Calculated properties

Q: What does PET-MAD, by classical dynamics give for orthorhombic Na₂O₂Zn [Ibam] (element: Na, temperature: 600, vacancies: 2)?
A: The log₁₀ Na-ion conductivity (or upper bound) at 600 K with 2% Na vacancies from MD with a universal interatomic potential is -0.11 S/cm and the Na diffusion activation energy E_a (2% of Na sites vacant, MD with a universal MLIP) is 0.09 eV.